Computed values

Mg$_{5}$Zn$_{4}$ (space group I4/mmm, tetragonal), (100) facet, thickness t = 13.1 Å | r2SCAN | DOS near E$_{F}$ (about ±0.2 eV): 0.384 states/eV per atom
Co$_{4}$PtNi$_{2}$ (space group R3m, rhombohedral), (11$\bar{2}$0) facet, thickness t = 6.4 Å | MACE-MPA-0 (machine-learned potential) | E$_{surf}$: 2.28 J m-2
Sr$_{5}$Ca (space group Pmmn, orthorhombic), (010) facet, thickness t = 6.2 Å | HSE06 | calculated energy gap: 0.00 eV
WC-type MoN (space group P-6m2), Na substituting for Mo, 1 in 27 | PBEsol (remark: doubtful) | energy of substitution: -0.23 eV
RbRuCl$_{6}$ (space group R$\bar{3}$m, rhombohedral) | AM05 | maximum atom-resolved spin moment: 1.795 μB
Ir4Co5, (110) film, about 11 Å thick ({100} on the underlying cubic axes) | PBEsol | magnetization M: 0.79 μB per atom
Sr2CuO3 (space group Immm), Ru substituting for Cu, 1 in 5 | PBEsol (remark: doubtful: two programs disagree under PBEsol) | DOS near E$_{F}$ (about ±0.4 eV): 0.217 states/eV per atom | electron spin polarization in an energy window around E$_{F}$: -34.74 % | net spin magnetisation per cell: 2.999 μB | maximum atom-resolved spin moment: 1.456 μB
LiSr$_{4}$Ta$_{2}$NbO$_{12}$ (space group I4/mmm, tetragonal) | LDA | calculated energy gap: 2.52 eV
Ba2Au6Ge3 (space group P-62m) | PBEsol | E$_{form}$: -0.46 eV/atom
AgCuTl2Cl6 (space group I4/mmm) | PBEsol | lattice parameter a: 6.869 Å | lattice parameter c: 9.773 Å
Hf5Ga (space group Cmmm), Li substituting for Ga, 1 in 6 | HSE06 | DOS near E$_{F}$ (about ±0.4 eV): 0.782 states/eV per atom
ScAsTe (space group Pnma, orthorhombic), (010) facet, thickness t = 7.8 Å | PBEsol | vacuum work function: 4.44 eV
Mg$_{2}$GaHg$_{5}$Te$_{8}$ (space group I$\bar{4}$2m, tetragonal), long dopant–dopant distance | AM05 (remark: doubtful) | net spin magnetisation per cell: 0.494 μB | maximum atom-resolved spin moment: 0.097 μB
Ti6Bi2N (space group P-3m1) | PBEsol | atomic volume: 16.3 Å3/atom
BaZrO$_{3}$ (space group I4/mcm, tetragonal), Au$_{\mathrm{Zr}}$, substitution level 1/8 | AM05 | calculated largest gap near E$_{F}$: 1.242 eV | calculated E$_{gap}$ (HOMO-LUMO): 0.000 eV [measured: undoped BaZrO3 (cubic perovskite, Pm-3m): band gap = 5.3 eV]
TiTaW$_{4}$ (space group Cmmm, orthorhombic) | HSE06 | calculated energy gap: 0.00 eV